Calculated properties

We ran r²SCAN on CrMo2VN4 (space group P3m1, trigonal) and found that its E_form is -0.7 eV per atom.
When the (11-20) surface of CaZrNi2Sb2 (space group R3m) (8.7 Å film) is calculated with r²SCAN, the surface formation energy is 1.3 J m-2.
We ran MACE-MPA-0 (machine-learned potential) on PdRh2Ru (space group P4/mmm, tetragonal) and found that its elastic constant C44 is 154.5 GPa, its Poisson's ratio (Hill) is 0.279, its longitudinal wave velocity of the polycrystalline aggregate is 5.922 km/s, its v_t (polycrystal) is 3.281 km/s and its Debye temperature from elastic constants is 447.8 K.
When Sn_Ta in trirutile-type magnesium tantalate (1 in every 8 substituted) is calculated with r²SCAN+D3(BJ)-ATM (remark: doubtful: it includes the strain energy of another functional's geometry), the energy of substitution is 6.7 eV.
When Ru7Zr4Si6 (space group Im-3m, cubic) is calculated with r²SCAN, the lattice constant a is 8.026 Å.
When v_Ga (q = 0) (site 2 of 3) in Ga4NiRh3Ca2 (space group P-4m2, tetragonal) (30-atom cell, μ_i = μ_i(pure element)) is calculated with HSE06 (remark: doubtful: it includes the strain energy of another functional's geometry), the formation energy is 2.2 eV.
When GeSc2Te4(100) (space group I-4m2, tetragonal) (8.7 Å thick) is calculated with LDA (remark: doubtful: it includes the strain energy of another functional's geometry), the surface formation energy is 0.4 J m-2.
When the (010) surface of Hg3STe2 (space group Cmc21) (3.8 Å film) is calculated with r²SCAN+D3(BJ), the ionization energy is 5.3 eV.
We ran r²SCAN on v_O (q = 0) in OsTl2NiO6 (space group Fm-3m, cubic) (40-site supercell) (remark: not the ground state; doubtful: the moment doesn't fit the electron count, so bands are partly filled on this k-mesh) and found that its net μ_spin per cell is 9.408 μ_B and its largest single-site spin moment (m_max) is 1.741 μ_B.
We ran GGA-PBEsol on the (101) surface of Zr3Fe2Au (space group P4/mmm) (8.9 Å film) and found that its work function φ is 3.9 eV.
We ran r²SCAN on Al substituting for Li in LiNbO2 (space group P63/mmc) (1 in 8) and found that its energy of substitution is 3.7 eV.
When Ir2TaZr5 (space group P-4m2, tetragonal) is calculated with r²SCAN, the DOS within ~0.4 eV of E_F is 1.042 states/eV per atom and the E_mix (ref. Zr3Ir and Ta3Ir, both Pm-3n) is 28.81 meV per atom.